Simulation summary

HgAs2O6 in P-31m, no. 162 | r²SCAN+rVV10 | crystallographic density Dx: 7.23 g/cm3 | decomposition energy (negative if stable): -78 meV per atom | cohesive energy (E_coh): 3.84 eV atom⁻¹
PtSnI6 in R-3, no. 148, (0001) slab | r²SCAN+rVV10 (remark: may be polar) | surface energy per unit area: 0.36 J m⁻²
Au6AlS2 in P21/m | r2SCAN (remark: the magnetic order is undecided) | total magnetic moment per atom: 0.01 μ_B/atom
Zr14NbAg2Hg2Sn in P42/m, no. 84, (101) slab | r²SCAN+rVV10 | surface energy per unit area: 2.07 J m⁻²
MgZn3TeS3 in Cm | HSE06 | calculated direct band gap: 2.89 eV | calculated band gap with SOC: 2.77 eV
BaCa2(O2)3 in P-1 | r2SCAN | total magnetic moment per atom: 0.00 μ_B/atom
Sr2ScNbO6 in P21/c, (001) surface | r2SCAN | surface energy per unit area: 1.25 J m⁻²
MgZn5Ti12O30 in Pm, no. 6 | r2SCAN | atomic volume: 11.4 Å³/atom